Computed values

Crystal, Case, Method, Remark, Result
"SiH(CH3)3* → Si(CH3)3* + H* step on iridium(111) carrying 2.5 preadsorbed N,N'-dimethylacetamidinate (Me-amd) ligands per nm²", "1.61 nm² cell, Me-amd: N,N'-dimethylacetamidinate", harmonic transition-state theory on optB88-vdW//rev-vdW-DF2, "the same calculation in rev-vdW-DF2 missed its lab check on clean surfaces' barriers; the path may rise further; only an estimate, as no saddle converged; may be too fast, as any rise to the separated fragments isn't counted", "log10 of the forward rate constant in s⁻¹ (200 °C) 11.9; log10 of the forward rate constant in s⁻¹ (300 °C) 12.0; log10 of the forward rate constant in s⁻¹ (400 °C) 12.1; log10 of the reaction probability per collision from the gas (300 °C, if the layer doesn't block it) 0.0"
bond cleavage in HCOOH* to yield CHOH* and O* on Rh(211) with an acetylacetonate adlayer of 1.7 ligands nm⁻², "1.78 nm² cell, acac: acetylacetonate", harmonic transition-state theory on rev-vdW-DF2, this method missed its lab check on clean surfaces' barriers, "log10 of the forward rate constant in s⁻¹ (200 °C) 2.1; log10 of the forward rate constant in s⁻¹ (300 °C) 3.7; log10 of the forward rate constant in s⁻¹ (400 °C) 4.9; log10 of the backward rate constant in s⁻¹ (300 °C, per site at unit coverages) 1.9"